r²SCAN predicts that a neutral Au monovacancy (next to 3 Au, 3 In and 6 Pd) in In2Au3Pd4 (C2/m) (36-site supercell) has a mean outward shift of the defect site's first shell of neighbours of -0.063 Å and a largest shift of a host atom of 0.274 Å.

HSEsol predicts that the Ag3RhCa4 (10-10) surface (R-3m) (d_slab = 4.4 Å) has a computed band gap of 0.00 eV.

BLYP predicts that Ag2TiF8 (P-3m1) has a volume of 15.3 Å³/atom.

r2SCAN+rVV10 predicts that ordered MoSe0.5Te1.5 (P2/m) has a lattice constant a of 6.023 Å, a lattice constant b of 3.481 Å, a lattice constant c of 13.99 Å, a density of 7.402 g/cm³, a mean distance to the nearest neighbour of 2.626 Å and a β of the conventional cell of 91.01 °.